r2SCAN meta-GGA predicts that Cr5KS8 [C2/m, monoclinic] has an average frequency weighted by the K partial VDOS of 82 cm^-1, an average frequency weighted by the Cr partial VDOS of 227 cm^-1 and an average frequency weighted by the S partial VDOS of 267 cm^-1.
r2SCAN+rVV10 gives La3Se4 [I-43d] an average frequency weighted by the La partial VDOS of 93 cm^-1 and an average frequency weighted by the Se partial VDOS of 129 cm^-1.
r2SCAN meta-GGA gives ZrP2S6 [P42/m, tetragonal] an average frequency weighted by the Zr partial VDOS of 156 cm^-1, an average frequency weighted by the P partial VDOS of 411 cm^-1 and an average frequency weighted by the S partial VDOS of 246 cm^-1.
r2SCAN meta-GGA predicts that LaSi3N5 [P212121, orthorhombic] has an average frequency weighted by the La partial VDOS of 122 cm^-1, an average frequency weighted by the Si partial VDOS of 538 cm^-1 and an average frequency weighted by the N partial VDOS of 618 cm^-1.
r2SCAN+rVV10 gives ZnSr2SbN [P21/m, monoclinic] an average frequency weighted by the Sr partial VDOS of 119 cm^-1, an average frequency weighted by the Zn partial VDOS of 165 cm^-1, an average frequency weighted by the Sb partial VDOS of 109 cm^-1 and an average frequency weighted by the N partial VDOS of 367 cm^-1.
r2SCAN+U predicts that Fe4NiZnO8 [R3m, rhombohedral] has an average frequency weighted by the Zn partial VDOS of 192 cm^-1, an average frequency weighted by the Ni partial VDOS of 232 cm^-1, an average frequency weighted by the Fe partial VDOS of 252 cm^-1 and an average frequency weighted by the O partial VDOS of 446 cm^-1.
r2SCAN meta-GGA gives MgSrGe [P4/nmm, tetragonal] a centroid of the phonon DOS of 151 cm^-1, a ΘD from the first moment of the phonon DOS of 290 K, a widest phononic band gap of 15 cm^-1, a zero-point energy correction of 28.1 meV per atom and an isochoric specific heat capacity (298 K) of 0.385 J/g·K.
r2SCAN meta-GGA gives SnCr4S8 [F-43m, cubic] an average frequency weighted by the Cr partial VDOS of 229 cm^-1, an average frequency weighted by the Sn partial VDOS of 146 cm^-1 and an average frequency weighted by the S partial VDOS of 264 cm^-1.